Computed values

MoCp(NO) adsorbed on Mo(110) by r²SCAN+rVV10//rev-vdW-DF2 (remark: the same calculation in rev-vdW-DF2 missed its lab check) -> formation energy relative to Mo(s), CH4(g), NH3(g), H2O(g) and H2(g) 5.57 eV
CH3CH2CH2CH2 adsorbate on a Ni/Si-terminated NiSi(010) slab (bulk axes b < a < c) by rev-vdW-DF2 (remark: this method missed its lab check) -> formation energy ΔEf with respect to gaseous CH4 and H2 1.43 eV
CH2CCH/IrSi(011), Si-terminated, axes b < a < c by optB88-vdW//rev-vdW-DF2 (remark: the same calculation in rev-vdW-DF2 missed its lab check) -> formation energy ΔEf with respect to gaseous CH4 and H2 3.69 eV
CH3NC(CH)O/Ru(10-11) adsorption system by RPBE//rev-vdW-DF2 (remark: the same calculation in rev-vdW-DF2 missed its lab check) -> ΔE_form (ref. CH4(g), H2O(g), NH3(g), H2(g)) 4.11 eV
oxygen interstitial (O_i) in low-density amorphous InGaZnO4, density 5.53 g/cc, site that forms a peroxide in charge state 0, with one O bonded to Zn at 1.96 Å and In at 2.13 Å and the other to In at 2.18, 2.24 and 2.33 Å, EF at the CBM, relative to ½O2 by HISS (remark: a learned potential made the glass; not checked against measurements, and a related check on crystals missed; one site in one model; includes a lasting rearrangement of the glass) -> defect formation energy, q = -2 -1.57 eV
SiBrCH3 adsorbed on Si-terminated NbSi2(10-12) by r²SCAN+rVV10//rev-vdW-DF2 (remark: the same calculation in rev-vdW-DF2 missed its lab check) -> ΔE_form (ref. CH4(g), SiH4(g), HBr(g), H2(g)) -1.33 eV
CH3CCHC(CH3)O on Al/Sc-terminated Al3Sc(111) by r²SCAN+rVV10//rev-vdW-DF2 (remark: the same calculation in rev-vdW-DF2 missed its lab check) -> formation energy (gas-phase references: CH4, H2O, H2) 3.96 eV
IrCp adsorbed on Ir(111) by r²SCAN+rVV10//rev-vdW-DF2 (remark: the same calculation in rev-vdW-DF2 missed its lab check) -> energy of formation from Ir(s), CH4(g) and H2(g) 5.41 eV
CH2/Ni(111) adsorption system by RPBE//rev-vdW-DF2 (remark: the same calculation in rev-vdW-DF2 missed its lab check) -> formation energy ΔEf with respect to gaseous CH4 and H2 1.38 eV
CH3C adsorbed on Co/Si-terminated CoSi(100) by rev-vdW-DF2 (remark: this method missed its lab check) -> formation energy ΔEf with respect to gaseous CH4 and H2 1.81 eV
SiI adsorbed on Si-terminated ZrSi2(021) (axes c < a < b) by r²SCAN+rVV10//rev-vdW-DF2 (remark: the same calculation in rev-vdW-DF2 missed its lab check; some starts fell apart, so it may be short-lived) -> formation energy (gas-phase references: SiH4, HI, H2) -1.83 eV
CH3O surface species on a Mo3Si(110) slab with silicon termination by RPBE//rev-vdW-DF2 (remark: the same calculation in rev-vdW-DF2 missed its lab check) -> formation energy (gas-phase references: CH4, H2O, H2) 0.79 eV
Cl on O's site in amorphous Ga-Zn oxide (Ga:Zn = 2:1), at an O site originally bonded to Ga at 1.82 Å, Ga at 1.84 Å, Zn at 1.95 Å, Fermi level at the conduction band minimum, against ½Cl2 and ½O2 by HSE06 (remark: a learned potential made the glass; not checked against measurements; one site in one model; includes a lasting rearrangement of the glass) -> defect formation energy, q = +1 2.99 eV, defect formation energy, q = -1 3.73 eV
CH3CH2CHC surface species on a RuAl(100) slab with aluminum termination by optB88-vdW//rev-vdW-DF2 (remark: the same calculation in rev-vdW-DF2 missed its lab check) -> formation energy ΔEf with respect to gaseous CH4 and H2 4.03 eV
amorphous indium zinc oxide (In:Zn = 1:3 in atomic ratio) with interstitial oxygen, at a site where it rests at charge 0 as a peroxide ion, with O bonded to Zn at 1.94 Å, In at 2.17 Å, and O bonded to Zn at 1.98 Å, In at 2.24 Å, In at 2.63 Å, Fermi level at the conduction band minimum, against ½O2 by HSE06 (remark: a learned potential made the glass; not checked against measurements, and a related check on crystals missed; a single hole may be bound too weakly; one site in one model) -> defect formation energy, q = -1 0.76 eV
fluorine substituting for oxygen in amorphous Ga2O3, O position with first-shell Ga at 1.90, 1.90, 1.98 Å in the undefected host, EF at the CB minimum, (1/2)F2 and (1/2)O2 as energy references by r²SCAN (remark: a learned potential made the glass; not checked against measurements; one site in one model) -> defect formation energy, q = +1 0.00 eV, defect formation energy, q = -1 0.34 eV